First-principles data

Q: What does PBEsol+SOC give for Al3PAs2 (Imm2) (+2% uniaxial strain along [010])?
A: The theoretical band gap is 1.13 eV.

Task: estimate the DFT (LDA) result for Ge₂C (P3m1, #156).
Answer: volume 14.3 Å³/atom

Task: estimate the DFT-PBE result for ruthenium iridium oxide (RuIr₃O₈) (R3̄, #148) ((112̄0) plane strained biaxially by +1%).
Answer: lattice constant c 8.600 Å, density 11.11 g/cm³, mean distance to the nearest neighbour 2.009 Å, shortest distance from O to its first shell of neighbours 1.995 Å, longest distance from O to its first shell of neighbours 2.039 Å and strain normal to the (11-20) plane -0.752 %

Task: estimate the DFT-PBE result for B5N2Sb3 (Imm2).
Answer: volume 12.7 Å³/atom

Task: estimate the PET-OMAD-S (machine-learned potential) result for Ga₆Sb₅Bi (P4̄m2, #115).
Answer: lowest optical phonon at the zone centre (negative if imaginary) 32.56 cm⁻¹

Task: estimate the PBE+D4 result for calcium magnesium arsenide (CaMg₂As₂) (P3̄m1, #164) ((0001) plane strained biaxially by -0.8%) (remark: doubtful: the cell isn't fully relaxed; without LO-TO splitting).
Answer: highest zone-center phonon frequency 277 cm-1

Q: What does DFT-PBEsol give for MnFePtNi (Pmmm)?
A: The volume is 12.3 Å³/atom.

Task: estimate the GFN1-xTB (tight binding) result for rock-salt bismuth monoselenide.
Answer: energy relative to the P-3m1 structure 150.7 meV/atom

Task: estimate the DFT-PBE result for SnGeSi2O8 (P1).
Answer: mean electron effective mass 0.66 m_e

Task: estimate the optB88-vdW result for IrSi2 (Fm-3m) (-1.2% uniaxial strain along [001]).
Answer: volume 16.0 Å³/atom

Q: What does DFT-PBE give for niobium tungsten silicide (NbWSi₄) (C2/m, #12) (ε_[010] = -0.75%, uniaxial)?
A: The volume is 14.2 Å³/atom.

Q: What does DFT-PBE give for copper magnesium sulfide (CuMgS₂) (P6̄m2, #187)?
A: The net magnetic moment is 0.08 μB/atom.

Task: estimate the DFT-PBE result for LuYAl2O6 (R32) (at 6 GPa).
Answer: theoretical smallest direct gap 5.340 eV

Task: estimate the DFT-PBEsol result for intermetallic Pt₂CuAl (P4/mmm, #123) (ε_[001] = +1.2%, uniaxial).
Answer: lowest optical phonon at the zone centre (negative if imaginary) 95.77 cm⁻¹

Q: What does BLYP give for a sheet of CuF2?
A: The largest spin moment on one atom is 0.663 μB.

Task: estimate the optB88-vdW result for WMoS4 (P-6m2) (at 4.5 GPa).
Answer: volume 17.1 Å³/atom

Q: What does r2SCAN+D3(BJ) give for La₂GeBr₂ (R3̄m, #166)?
A: The volume is 33.5 Å³/atom.

Q: What does DFT-PBEsol give for magnesium silver tin selenide (MgAg₂SnSe₄) (C2/m, #12)?
A: The volume is 21.4 Å³/atom.

Task: estimate the PBEsol+D3 result for orthorhombic MgSiN2 (Pna21).
Answer: mean electron effective mass 0.34 m_e

Task: estimate the rev-vdW-DF2 result for W3MoS8 (Imm2).
Answer: formation energy -0.99 eV/atom

Task: estimate the DFT (LDA) result for WHfSe₂Te₂ (P6̄m2, #187) (in the WMoSe₂Te₂ lattice).
Answer: density of states within about 0.2 eV of the Fermi level 0.666 states/eV per atom

Task: estimate the PBE+D3(BJ) result for InAlSe₂Te (Cm, #8) (uniaxial [100] strain of +1.5%, laterally clamped).
Answer: mean distance to the nearest neighbour 2.624 Å, shortest distance from Te to its first shell of neighbours 2.813 Å and longest distance from Te to its first shell of neighbours 3.321 Å

Task: estimate the PET-OMat-S (machine-learned potential) result for HfZrAlN3 (P3m1).
Answer: formation energy -1.52 eV/atom

Q: What does DFT (LDA) give for LiNi3Cu3Sn (Amm2) (-2.4% biaxial strain in the (100) plane)?
A: The density of states within about 0.2 eV of the Fermi level is 0.457 states/eV per atom, the energy relative to the unstrained cell is 13.64 meV/atom and the mean in-plane stress, positive in tension is -8.344 GPa.

Task: estimate the HSE06@PBE result for gallium aluminum antimonide (GaAl₅Sb₆) (Cm, #8).
Answer: theoretical smallest direct gap 1.429 eV

Task: estimate the DFT (LDA) result for SrPbF4 (P4/nmm).
Answer: hole mass (harmonic mean over directions) 2.652 m_e

Q: What does DFT-PBEsol give for beryllium yttrium niobium silicide (Be₂YNbSi₂) (P3̄m1, #164) ((0001) plane strained biaxially by -2%)?
A: The lattice constant a is 3.648 Å, the lattice constant c is 7.419 Å, the density is 4.970 g/cm³, the mean distance to the nearest neighbour is 2.330 Å, the shortest distance from Y to its first shell of neighbours is 2.893 Å and the longest distance from Y to its first shell of neighbours is 2.984 Å.

Q: What does DFT-PBEsol give for scandium indium nitride (Sc₄InN₅) (I4/mmm, #139) (remark: doubtful: the gap is so narrow that the bands may be crossed or inverted)?
A: The theoretical smallest direct gap is 0.107 eV.

Task: estimate the DFT-PBE result for YInN2 (P4/mmm) (+2% uniaxial strain along [110]).
Answer: mean transverse strain -0.487 %

Q: What does optB88-vdW give for lithium silver chloride (LiAgCl₂) (R3̄m, #166) (remark: without LO-TO splitting)?
A: The highest zone-center phonon frequency is 280 cm-1.

Q: What does SCAN give for TiSi₃O₈ (Cmmm, #65)?
A: The theoretical smallest direct gap is 2.255 eV.

Q: What does r2SCAN+D3(BJ) give for bismuth selenide (Bi₂Se) (P3̄m1, #164) ((0001) plane strained biaxially by +0.5%)?
A: The density of states within about 0.4 eV of the Fermi level is 0.489 states/eV per atom, the energy relative to the unstrained cell is 0.459 meV/atom and the mean in-plane stress, positive in tension is 0.324 GPa.